[DFT (PBE)] TaNbC (P-3m1), biaxially strained by -1.5% in the (11-20) plane: mean in-plane stress, positive in tension = -7.515 GPa
[DFT (PBEsol)] Pd2Ni2AuIn5 (Pm), biaxially strained by +1% in the (001) plane: mean in-plane stress, positive in tension = 1.490 GPa
[DFT (PBEsol)] ScInO3 (R3c), +2.4% biaxial strain in the (0001) plane, other dimensions held: mean in-plane stress, positive in tension = 9.712 GPa
[DFT (PBEsol)] Si5Ge2Sn3 (R3m), biaxially strained by -3% in the (0001) plane: mean in-plane stress, positive in tension = -3.581 GPa
[DFT (PBEsol)] Au2In6Sn (P-3m1), biaxially strained by +2.4% in the (0001) plane: mean in-plane stress, positive in tension = 2.203 GPa
[DFT (PBE)] GeSi3O8 (P3), biaxially strained by +2% in the (10-10) plane: mean in-plane stress, positive in tension = 3.228 GPa
[DFT (PBE)] NbWO4 (Cmmm), (001) in-plane biaxial strain of +1.6%, no out-of-plane cell relaxation: mean in-plane stress, positive in tension = 9.405 GPa
[DFT (PBEsol)] FeCoAs2 (Pmn21), (001) in-plane biaxial strain of +2.4%, no out-of-plane cell relaxation: mean in-plane stress, positive in tension = 9.707 GPa
[DFT (PBEsol)] SrCuZnGe2 (I-4m2), -0.75% biaxial strain in the (001) plane (remark: doubtful): mean in-plane stress, positive in tension = -0.987 GPa
[DFT (PBEsol)] SiGe (P63mc), biaxially strained by -4.5% in the (11-20) plane: mean in-plane stress, positive in tension = -7.417 GPa
[DFT (r2SCAN)] In (I-43d), biaxially strained by -2% in the (001) plane: mean in-plane stress, positive in tension = -0.787 GPa
[DFT (PBEsol)] CoNiSi4 (R-3m), biaxially strained by +3% in the (0001) plane (remark: doubtful): mean in-plane stress, positive in tension = 9.829 GPa
[DFT (PBEsol)] Ge2SiN4 (Pm), +3% biaxial strain in the (001) plane, other dimensions held: mean in-plane stress, positive in tension = 12.90 GPa
[DFT (PBE)] Ba3Ti2SnO9 (Cmmm), -3% biaxial strain in the (001) plane, other dimensions held: mean in-plane stress, positive in tension = -13.38 GPa
[MACE-MPA-0 (machine-learned potential)] SnSi3O8 (C2), -3.6% biaxial strain in the (001) plane, other dimensions held: mean in-plane stress, positive in tension = -1.284 GPa
[rev-vdW-DF2] Mo2STe3 (P3m1), +2% biaxial strain in the (0001) plane, other dimensions held: mean in-plane stress, positive in tension = 3.161 GPa